| Compound | Space group | System | Functional | Remark | Result |
|---|---|---|---|---|---|
| TaNb2ReS8 | Imm2 | neutral Re-on-S antisite (site 2 of 4), 24-atom cell | rVV10 | - | density of states within about 0.4 eV of the Fermi level 0.353 states/eV per atom |
| Sr2PdCu4Sb3 | C222 | Ga substituting for Sb (4-fold site), 1 in 9 | DFT (r2SCAN) | - | substitution energy 0.64 eV |
| WNi3 | I4/mmm | - | DFT (PBEsol) | - | density of states within about 0.2 eV of the Fermi level 0.676 states/eV per atom; mean Fermi velocity 3.131 10⁵ m/s; shear modulus (Hill average) 112.6 GPa; Young's modulus (Hill average) 297.5 GPa; elastic constant C11 368.1 GPa; elastic constant C12 251.8 GPa |
| InMnI3 | - | thin (110)-oriented layer, ca. 8 Å thick, in the ordered crystal's own setting, outermost I sites occupied by Cl | DFT (PBEsol) | - | electron affinity 4.35 eV |
| Rh3BSn(100) surface | No. 140 | 11.4-Å-thick slab | hybrid DFT (HSE06) | - | calculated band gap 0.00 eV |
| HfTaC2(110) surface | No. 129 | 6.8-Å-thick slab | r2SCAN+SOC | doubtful | work function 3.43 eV |
| CsRb2Ag3As2 | No. 166 | - | rSCAN | - | volume 30.9 Å³ per atom |
| HfTiSi4 | No. 51 | - | DFT (LDA) | - | calculated band gap 0.00 eV |
| IrPtNi2Al4 | I4mm | (100) surface, 10.1 Å film | OFR2 | - | work function 4.84 eV |
| ZrTiN | Pmmn | C substituting for N, 1 in 8 | MS-B86bl | - | density of states within about 0.4 eV of the Fermi level 0.671 states/eV per atom |
| LaRhNiSnAs(100) surface | No. 129 | 4.3-Å-thick slab | hybrid DFT (HSE06) | - | work function 3.97 eV |
| AuAg6In2 | No. 12 | - | hybrid DFT (HSE06) | - | density of states within about 0.4 eV of the Fermi level 0.234 states/eV per atom |
| MgLaCdIn | No. 216 | - | PET-MAD-S 1.6 (machine-learned potential) | - | volume 25.5 Å³ per atom |
| AuSb | Fm-3m | (110) surface, 4.0 Å film | BEEF-vdW | - | work function 4.36 eV |
| cotunnite HfO2 | No. 62 | Mn dopant on a Hf site, 1-in-8 replacement | PBEsol+SOC | - | net spin moment of the cell 2.999 μB; largest spin moment on one atom 2.790 μB; largest orbital moment on one atom, in size 0.020 μB |
| GaAlCl4(001) surface | No. 14 | 4.7-Å-thick slab | DFT (r2SCAN) | - | electron affinity 2.41 eV |
| Zr2InAl | I-4m2 | - | PET-OMat-S (machine-learned potential) | - | elastic constant C44 36.17 GPa; Poisson's ratio (Hill average) 0.293 |
| SrCa2WN4 | Pmn21 | Ba substituting for Sr, 1 in 4 | r2SCAN+D3(BJ) | doubtful: it includes the strain energy of another functional's geometry | substitution energy 0.30 eV |
| MgNbCo2 | - | thin (110)-oriented layer, roughly 11 Å in thickness, outermost Mg sites occupied by Ga | HSEsol | - | net magnetic moment 0.52 μB per atom |
| MgLaIrGe2(100) surface | No. 119 | 12.5-Å-thick slab | optB86b-vdW | - | density of states within about 0.2 eV of the Fermi level 0.538 states/eV per atom |
| Au2Cu3InSn6 | No. 164 | - | hybrid DFT (HSE06) | - | density of states within about 0.4 eV of the Fermi level 0.349 states/eV per atom |
| Heusler LiNi2Ge | - | Mn dopant on a Ni site, 1-in-16 replacement | DFT (r2SCAN) | - | substitution energy 0.34 eV |
| Mg2HfZrRh4 | No. 123 | neutral Rh vacancy, 32-atom supercell, referenced to the pure elements | PET-OMat-S (machine-learned potential) | - | formation energy 2.33 eV |
| AgSn4 | No. 12 | neutral Sn vacancy, 30-site supercell, μ_Sn at the Sn-rich limit | PET-MAD-S 1.6 (machine-learned potential) | - | formation energy 0.14 eV |
| Cs2IrClBr5 | I4mm | (100) surface, 11.0 Å film | DFT (PBEsol) | - | density of states within about 0.2 eV of the Fermi level 0.830 states/eV per atom; spin polarisation near the Fermi level -71.61 %; largest spin moment on one atom 0.568 μB |
| Sr2Ca6IrPd | No. 225 | neutral Sr vacancy, 30-atom supercell, referenced to the pure elements | hybrid DFT (HSE06) | doubtful: it includes the strain energy of another functional's geometry | formation energy 0.65 eV |
| SrCaNH | Imma | - | vdW-DF3-opt2 | doubtful | hole mass (harmonic mean over directions) 3.034 m_e |
| LaAu2Ag2 | I4/mmm | - | N12 | - | calculated band gap 0.00 eV |
| CuSO3 | No. 12 | F dopant on an O site (2-fold site), 1-in-18 replacement | SevenNet-l3i5+D3(BJ) (machine-learned potential) | - | substitution energy -0.67 eV |
| TaMn4Al3(110) surface | No. 123 | 10.6-Å-thick slab | DFT (r2SCAN) | - | work function 4.62 eV |
| VPd3(0001) surface | No. 194 | 6.6-Å-thick slab | DFT (r2SCAN) | - | mean distance to the nearest neighbour 2.673 Å; distance between the film's outermost nuclei 4.471 Å; shortest distance between two atoms 2.632 Å |
| Hf2ZrAuN | No. 123 | - | DFT (r2SCAN) | - | bulk modulus 180 GPa |